Simulation summary

According to DFT (PBEsol), TaMoSi2 (Pmm2) has an energy of formation of -0.3 eV/atom.

According to DFT (PBEsol), TiPtAu2 (Cmcm) has an energy of formation of -0.5 eV/atom.

According to r2SCAN+rVV10, Co4Ti3Ni (Im-3m) has an energy of formation of -0.3 eV/atom.

According to r2SCAN meta-GGA, Sc2RhZn3 (R-3m) has an energy of formation of -0.6 eV/atom.

According to DFT (PBEsol), LuNi4Au (F-43m) has an energy of formation of -0.4 eV/atom.

At the DFT (PBEsol) level, Ba2ZrNbO6 (Fm-3m) shows an energy of formation of -3.2 eV/atom.

At the MS-B86bl level, CuAl2-type RhZr2 shows an energy of formation of -0.6 eV/atom.

According to r2SCAN+rVV10, Mg2SnGeP4 (I-4) has an energy of formation of -0.4 eV/atom.

According to DFT (PBEsol), Hf3Ru2Ni (P4/mmm) has an energy of formation of -0.6 eV/atom.

At the PET-OMat-S (machine-learned potential) level, Ru4Ni2AlGa5 (I4mm) shows an energy of formation of -0.4 eV/atom.

According to WC, MgPd2In3 (P6/mmm) (remark: doubtful: it includes the strain energy of another functional's geometry) has an energy of formation of -0.2 eV/atom.

According to AM05, Ca2Pd2Ru2Si3Ge (C2) (remark: doubtful: it includes the strain energy of another functional's geometry) has an energy of formation of -0.8 eV/atom.